[rev-vdW-DF2] Ir(CF3C(O)CC(CF3)O)(CO)2* on Ir(111): nearest-neighbour distance from adsorbate Ir to surface Ir = 2.56 Å, shortest C-Ir distance (adsorbate C, surface Ir) = 2.00 Å, shortest O-Ir distance (adsorbate O, surface Ir) = 2.06 Å, longest intra-adsorbate Ir-C bond length = 2.04 Å, longest intra-adsorbate C-O bond length = 1.37 Å, d(Ir–O) in the adsorbate = 1.98 Å